Simulation summary

We ran rev-vdW-DF2 on CH2C(CH)CH2O on the (10-15) surface of ruthenium (remark: this method missed its lab check) and found that its reaction energy to form it from the gases CH4, H2O and H2 is 2.88 eV. We ran r²SCAN+rVV10//rev-vdW-DF2 on ring-C5 adsorbed on Mo(321) (ring-C5: a ring of bare carbon atoms) (remark: the same calculation in rev-vdW-DF2 missed its lab check) and found that its energy of formation from CH4(g) and H2(g) is 8.01 eV. We ran optB88-vdW//rev-vdW-DF2 on SiFCH3(ads) on Si-terminated MoSi2(112), tetragonal phase (remark: the same calculation in rev-vdW-DF2 missed its lab check) and found that its E_f (vs. CH4(g), SiH4(g), HF(g), H2(g)) is -1.60 eV. We ran DD-PBE0 on the F_O defect in a-In-Ga-Zn-O with a cation ratio of In:Ga:Zn = 4:1:1 (at an O site with original In–O bond lengths of 2.07, 2.10 and 2.23 Å, EF at the CBM, referenced to ½F2 and ½O2) (remark: a learned potential made the glass; not checked against measurements; one site in one model) and found that its defect formation energy E^f[X^q] for q = +1 is -1.43 eV. We ran RPBE//rev-vdW-DF2 on adsorbed Co(CH3NC(CH3)NCH2) on CoAl(110) with mixed Al/Co termination (remark: the same calculation in rev-vdW-DF2 missed its lab check; the program warned about an electronic state) and found that its energy of formation from Co(s), CH4(g), NH3(g) and H2(g) is 5.91 eV. When N occupying the oxygen site in a-InGaZnO4 cooled from the melt at 270 K/ps (O site with Zn–O = 1.93 Å and In–O = 2.06, 2.13 Å before defect formation, EF = E_CBM, chemical potentials from ½N2 and ½O2) is calculated with HSE06 (remark: a learned potential made the glass; not checked against measurements, and a related check on crystals missed; one site in one model), the defect formation energy E^f[X^q] for q = -1 is 4.74 eV. When BBB on the (211) surface of rhodium is calculated with rev-vdW-DF2 (remark: this method missed its lab check; the surface itself rearranges; some starts fell apart, so it may be short-lived), the energy of formation from BH3(g) and H2(g) is -4.95 eV. We ran optB88-vdW//rev-vdW-DF2 on Ti(HBr)N adsorbed on N/Ti-terminated TiN(100) (remark: the same calculation in rev-vdW-DF2 missed its lab check; some starts fell apart, so it may be short-lived) and found that its energy of formation from Ti(s), HBr(g), NH3(g) and H2(g) is 0.27 eV. We ran RPBE//rev-vdW-DF2 on Ni(tmeda) adsorbed on Al/Ni-terminated NiAl(110) (tmeda: tetramethylethylenediamine) (remark: the same calculation in rev-vdW-DF2 missed its lab check) and found that its energy of formation from Ni(s), CH4(g), NH3(g) and H2(g) is 7.35 eV. When a-In-Ga-Zn-O (In:Ga:Zn = 3:2:1) containing an O_i defect (at a site where it rests at charge 0 as a peroxide ion, with O bonded to In at 2.35 Å, In at 2.38 Å, In at 2.44 Å, and O bonded to In at 2.13 Å, In at 2.17 Å, In at 2.43 Å, Fermi level at the conduction band minimum, against ½O2) is calculated with HISS (remark: a learned potential made the glass; not checked against measurements, and a related check on crystals missed; one site in one model), the defect formation energy E^f[X^q] for q = 0 is 1.16 eV and the defect formation energy E^f[X^q] for q = -2 is -1.95 eV. When cyclo[CH(SiCl)CHCHCHCH] adsorbed on Sc/Si-terminated ScSi(010) (axes c < a < b) is calculated with optB88-vdW//rev-vdW-DF2 (remark: the same calculation in rev-vdW-DF2 missed its lab check; the program warned about an electronic state; some starts fell apart, so it may be short-lived), the E_f (vs. HCl(g), SiH4(g), CH4(g), H2(g)) is 4.43 eV. When CH3CCH3 on the silicon-terminated (021) surface of C49-phase TiSi2 (lattice parameters a < c < b) is calculated with optB88-vdW//rev-vdW-DF2 (remark: the same calculation in rev-vdW-DF2 missed its lab check), the energy of formation from CH4(g) and H2(g) is 2.08 eV.